Pd₆MnNiS₈ (P2/m, No. 10) by DFT (r2SCAN) -> cell length a 6.386 Å, b-axis lattice constant 6.609 Å, length of lattice vector c 6.527 Å, density ρ 6.085 g cm⁻³, average nearest-neighbor distance ⟨dNN⟩ 2.307 Å, β angle of the conventional unit cell 92.36 deg